According to DFT-r2SCAN, Sn3Pt2Sb (space group Pn-3m) has a compression modulus of 105 GPa.

According to DFT-HSE06, rhombohedral BTO (space group R3m) has a theoretical band gap of 3.96 eV. When BaTiO3 (tetragonal, P4mm) is measured, the band gap is 3.3 eV.

According to Boltzmann equation in PET-MAD, on a structure that the potential relaxed and DFT didn't, InAlSb2 (space group P3m1) (temperature: 300) has a mean phonon thermal conductivity κ_ph at 300 K from the Peierls-Boltzmann equation with a learned interatomic potential of 13.41 W/m-K, a phonon thermal conductivity in the direction of highest conductivity at 300 K from Boltzmann transport calculations with an ML potential of 15.75 W/m-K, a smallest principal value of the MLIP-based BTE lattice thermal conductivity tensor at 300 K of 8.73 W/m-K, a ratio of maximum to minimum directional lattice thermal conductivity at 300 K from the Boltzmann transport equation with a machine learning interatomic potential of 1.80, an orientation-averaged phonon thermal conductivity at 300 K excluding phonon-isotope scattering (BTE with MLIP force constants) of 13.64 W/m-K and a mean relative phonon linewidth at 300 K (BTE, machine-learning potential) of 0.57 %.

At the r²SCAN+rVV10 level, Al2KGeAs (space group P-3m1) shows a compression modulus of 45 GPa.

According to DFT-PBEsol, LiTi4N4 (space group I4/m) has a compression modulus of 188 GPa.

At the DFT-r2SCAN level, CdMgLi2P2 (space group P-4m2) shows a ΔE_f of -0.74 eV/atom.

According to DFT-r2SCAN, CoY4N5 (space group Immm) has a shear modulus G of 121 GPa and an E of 297 GPa.

At the DFT-PBEsol level, LuCu6Ta7O22 (space group C2) shows a D_calc of 8.50 g/cm3 and an energy relative to the most stable decomposition products of 87 meV per atom.

According to DFT-r2SCAN, NaMg5B10C2 (space group Amm2) has an atomic volume of 9.3 Å^3/atom.

According to DFT-HSE06, Ga8Te7Se5 (space group P1) has a theoretical band gap of 2.03 eV.

According to r²SCAN with the gap of HSE06, with independent particles, HfNb2ON4 (space group Cmc21) has a thin-film extinction coefficient (k) at λ = 248 nm of 1.69 and a n (film, λ = 248 nm) of 2.74.

At the the Bethe-Salpeter equation for an X-ray absorption spectrum (on r²SCAN's bands) level, SiNF7 (space group R3m) shows a BSE-calculated cross-section σ at the first peak of the nitrogen K-edge NEXAFS spectrum of 25.66 Mb.

According to DFT-r2SCAN, In2PdGeS4 (space group P1) has an atomic volume of 21.9 Å^3/atom.

According to DFT-r2SCAN, SnPtO4 (space group P2/c) has a phononic thermal conductivity κ_ph parallel to the crystallographic a axis at 300 K from the BTE at the r2SCAN level of 28.46 W/m-K, a r2SCAN lattice thermal conductivity κ_L in the b direction at 300 K from the phonon Boltzmann equation of 30.88 W/m-K, a r2SCAN BTE lattice thermal conductivity along c at 300 K of 43.65 W/m-K, a thermal-conductivity-weighted median phonon mean free path at 300 K from r2SCAN BTE calculations of 132.7 nm, a κ_L (avg., isotopically pure, 300 K, r2SCAN-BTE) of 35.06 W/m-K and a Γ_4ph/Γ_total of heat-carrying phonons at 300 K (r2SCAN, BTE) of 2.5 %.

At the DFT-r2SCAN level, CuSi2P3 (space group Cc) shows a ΔE_f of -0.28 eV/atom.

According to DFT-HSE06, Bi4As2Se3 (space group P-3m1) has a theoretical minimum vertical gap between the valence and conduction bands of 0.61 eV.